Calculated properties

At the rev-vdW-DF2 level, loss of one Br atom from adsorbed SiBr<sub>3</sub>N(CH<sub>3</sub>)<sub>2</sub> to the surface, forming SiBr<sub>2</sub>N(CH<sub>3</sub>)<sub>2</sub>* and Br*, on Si-terminated Mo<sub>5</sub>Si<sub>3</sub>(110) shows a d(Si–Br) at the transition state for the bond being cleaved of 2.39 angstrom, a magnitude of the imaginary vibrational wavenumber at the saddle point, slab kept rigid of 70 cm⁻¹, a transition-state net Bader charge of the adsorbate of -0.15 e and a ZPE difference between transition state and initial state of -0.02 eV.

According to DD-r²SCAN, the vacancy-Be pair (V<sub>Ga</sub>–Be<sub>Ga</sub>) in alpha-gallium(III) nitride (net spin 2 μB at charge +2 and 1 μB at charge +1) (remark: the same atoms are lower as another defect) has a mass-weighted lattice relaxation ΔQ between the +2 and +1 charge states of 1.98 amu^½ Å and a peak atomic displacement for the +2/+1 charge-state pair of 0.19 angstrom.

At the rev-vdW-DF2 level, OH on Se's site in free-standing monolayer WSe2 (2H) under 2% biaxial compression shows a q at E<sub>F</sub> = E<sub>VBM</sub> + E<sub>g</sub>/2 of 1 e.

At the r²SCAN+rVV10 level, a top Al atom (originally bonded to 3 F and 3 O) carrying 2 N2H4 on (0001) surface of fluorinated α-Al<sub>2</sub>O<sub>3</sub>, 10.2 F atoms/nm² (in a rebuilt form of the surface, 1.37 nm² cell) (remark: a state may be metastable; the surface has many rebuilt forms, and lower ones may exist) shows a net Bader charge on the Al atom of 2.58 e, a Σq_Bader over the ligands of 0.09 e, a distance the Al atom is displaced outwards of 0.09 angstrom, a minimum Al-surface bond length of 1.77 angstrom and a number of bonds still linking the Al atom to the surface of 4.

At the harmonic transition-state theory on rev-vdW-DF2 level, NH<sub>3</sub>(ads) → NH<sub>2</sub>(ads) + H(ads) on NbSi<sub>2</sub>(10-12) (Si termination, N precoverage 5.9 nm⁻²) (1.53 nm² cell) (remark: this method missed its lab check on clean surfaces' barriers; the layer has a lower arrangement that the search missed; the surface itself rearranges; counts from the reactant's rearranged layer; the top may be too high, as its layer is in a higher form than the reactant's; any barrier to entering the layer is left out) shows a log10 γ (reaction probability per gas-phase collision with the surface, no blocking by the layer, 300 °C) of -3.1.

At the G0W0@ωB97X-D3(BJ)//ωB97X-D3(BJ) level, gaseous SnCl2(OMe) (name: dichloro(methoxo)tin) (remark: not checked against measurements) shows a binding energy of occupied level 1, counted from the highest, with levels of like energy grouped of 9.5 eV, a binding energy of occupied level 2, counted from the highest, with levels of like energy grouped of 10.9 eV, a binding energy of occupied level 3, counted from the highest, with levels of like energy grouped of 11.2 eV, a binding energy of occupied level 4, counted from the highest, with levels of like energy grouped of 11.8 eV, a binding energy of occupied level 5, counted from the highest, with levels of like energy grouped of 11.8 eV and a binding energy of occupied level 6, counted from the highest, with levels of like energy grouped of 12.1 eV.

At the level of a mean-field microkinetic model on r²SCAN+rVV10//rev-vdW-DF2 (worse than guessing on published processes), thermal ALD of TaN on N-terminated ε-TaN(10-11) from TaI5, then (CH3)2NNH2 (doses: 10 Pa for 2 s then 100 Pa for 10 s, with 5 s purges) (remark: this model missed its lab check; the model lacks some of a nitride's states, so a lack of growth may be false; no growth of TaN, with solid C favoured; that may be false, as this functional puts deposition too far uphill) shows a net growth per cycle of nitrogen at a deposition temperature of 300 °C of 0.00 atoms/nm², a net growth per cycle of tantalum at a deposition temperature of 300 °C of 0.00 atoms/nm², a net growth per cycle of nitrogen at a deposition temperature of 400 °C of 0.065 atoms/nm² and a net growth per cycle of tantalum at a deposition temperature of 400 °C of 0.047 atoms/nm².

According to PBEsol ΔSCF on r²SCAN+rVV10 geometries, a C atom (bonded to H and 2 C, and to Mo of the surface; one of 2 alike) of intact adsorbed Pt(MeCp)Me3 on bare (110)-oriented molybdenum surface (coverage 0.89 per nm²) (remark: not checked against measurements; partly dissociated, with a bond stretched by over 18%) has a core-level C 1s binding-energy shift (relative to C bonded to H, 2 C and Pt in gaseous Pt(MeCp)Me3, C-C 1.43 Å, C-Pt 2.33 Å, after adding the adsorbate-free surface's work function) of -1.36 eV.

According to HSE06 on r²SCAN geometries, an O atom (bonded to 2 In and 1 Ga; 2.24 Å from the defect) at an O vacancy (charge +2; the missing O was bonded to 1 In and 2 Ga; nearest metals In at 2.2 Å, Ga at 2.4 Å, Ga at 2.8 Å, In at 2.9 Å and In at 3.4 Å) in amorphous In-Ga oxide (In:Ga = 1:1) (remark: such values missed their lab check; a learned potential made the glass; includes a lasting rearrangement of the glass) has a ¹⁷O C_Q of 4.53 MHz.

According to DD-RSH-CAM, a Cr dopant on a Si site (Cr<sub>Si</sub>) in low quartz (silicon dioxide) (remark: less sure for a partly filled d or f shell; a charge may not be stable; the host's gap may be too wide; this method missed its lab check) has a (4−/2−) charge transition level above the VBM of 10.77 eV and a (4−/2−) charge transition level below the CBM of 0.20 eV.

According to HSE06 (partly with r²SCAN force constants) + T-matrix and Boltzmann transport, a Fe dopant on a C site (Fe<sub>C</sub>) in 4H-silicon carbide (4H polytype, quasi-cubic (k) C site, charge +1, 1 unpaired electron, Fe relaxed off the site, like an interstitial beside a vacancy, no free-carrier scattering, 1e20 defects/cm³) (remark: the same calculation in r2SCAN missed its lab check on dopants that give free carriers; the defect's scattering is probably a little low; leaves out scattering by the defect's spin or reorientation; from a small supercell, whose images affect the defect strongly) has an average inverse relaxation time for phonon-defect scattering at 2 THz of 0.77 ns⁻¹, an average inverse relaxation time for phonon-defect scattering at 3 THz of 8.2 ns⁻¹, an average inverse relaxation time for phonon-defect scattering at 4 THz of 240 ns⁻¹, an average inverse relaxation time for phonon-defect scattering at 6 THz of 190 ns⁻¹, an average inverse relaxation time for phonon-defect scattering at 8 THz of 170 ns⁻¹ and an average inverse relaxation time for phonon-defect scattering at 12 THz of 150 ns⁻¹.

At the RPBE//rev-vdW-DF2 level, an adlayer of NH on Al/Cu-terminated θ-CuAl<sub>2</sub>(101) (1.41 nm² cell) (remark: not checked against measurements; lies above a mixture of thinner and denser layers in rev-vdW-DF2) shows a mean reaction energy per adsorbate for forming the adlayer from NH<sub>3</sub>(g) and H<sub>2</sub>(g), at 2.1 nm⁻² of -0.28 eV.

At the optB88-vdW//rev-vdW-DF2 level, CCCHO adsorbed on Ir(100) (remark: the same calculation in rev-vdW-DF2 missed its lab check) shows a reaction energy to form it from the gases CH<sub>4</sub>, H<sub>2</sub>O and H<sub>2</sub> of 3.74 eV.

According to r²SCAN+rVV10//rev-vdW-DF2, the elementary step CH<sub>3</sub>OH* → CH<sub>3</sub>O* + H* on CH<sub>3</sub>-covered Ru(0001) with 5.9 preadsorbed CH<sub>3</sub> per nm² (1.02 nm² cell) (remark: the same calculation in rev-vdW-DF2 missed its lab check on clean surfaces' barriers) has an activation energy from the adsorbed reactant of 0.63 eV, an E<sub>a</sub>,rev (from separately adsorbed products) of 1.15 eV and a transition-state energy relative to that on the clean surface, both referenced to the gas phase of 0.17 eV.

According to HSE06 on r²SCAN geometries, an O atom (neighbours Ga at 1.88 Å (which has 4 O), Zn at 1.94 Å (4 O), Zn at 2.05 Å (4 O), Zn at 2.27 Å (4 O); 2.79 Å from the defect) at an O vacancy (charge +2; the missing O was bonded to 4 Zn; nearest metals Zn at 2.1 Å, Zn at 2.6 Å, Zn at 2.7 Å, Zn at 2.8 Å and Zn at 3.4 Å) in amorphous ternary oxide containing gallium and zinc in a mole ratio of 1 to 5 (remark: such values missed their lab check; a learned potential made the glass) has a ¹⁷O C_Q of 3.12 MHz and an EFG tensor asymmetry of 0.63.

At the r²SCAN level, an O atom (bonded to 2 Ga and 1 Zn; 2.66 Å from the defect) at an O vacancy holding two H (charge +2; as one H on metal and a hydroxyl; the missing O was bonded to 2 In, 1 Ga and 1 Zn; nearest metals Zn at 2.0 Å, In at 2.2 Å, In at 2.3 Å, Ga at 2.5 Å and In at 3.4 Å) in amorphous In-Ga-Zn oxide (In:Ga:Zn = 1:2:1) (remark: such values missed their lab check; a learned potential made the glass) shows a ¹⁷O C_Q of 4.61 MHz and an EFG tensor asymmetry of 0.73.